Computed values

At the r2SCAN+U level, MgMn2(PO4)2 (P-1) shows a shear modulus of 38 GPa and an elastic modulus (E) of 100 GPa.
At the an optimally tuned hybrid level, Sc₂S₃ (scandium(III) sulfide) (Fddd) shows a theoretical band gap of 2.37 eV. Experimentally, it has a band gap of 2.8 eV.
At the the study of doping limits (r2SCAN, against HSE06's band edges) level, inverse spinel Zn2SnO4 (Imma) shows a depth of the n-type pinning level below the bottom of the conduction band of -0.63 eV, a p-type pinning level E_pin − E_VBM of 1.30 eV and a doping limit (lesser of n-type and p-type) of -0.63 eV.
According to RPBE, a (110)-oriented Na₂Au surface (I4/mcm) (remark: relaxed again to a volume 10% larger than its try's) has a hydrogen adsorption energy calculated with the RPBE functional of 0.02 eV, a chlorine adsorption energy calculated with the RPBE functional of -2.37 eV and a hydrogen adsorption energy minus chlorine adsorption energy calculated with the RPBE functional of 2.39 eV.
At the r2SCAN level, LiAg₃O₂ (Ibam) shows a magnetic moment of 0.00 Bohr magnetons per atom.
According to r2SCAN, CdZn₂S₃ (C222₁) has a formation energy of -0.92 eV atom⁻¹.
According to HSE06, Sr₂GeS₄ (P2₁/m) has a theoretical lowest direct bandgap of 3.50 eV and a theoretical electronic band gap Eg with SOC included of 3.44 eV.
According to r2SCAN, LaRuGe3 (I4mm) has a shear modulus of 53 GPa and an elastic modulus (E) of 135 GPa.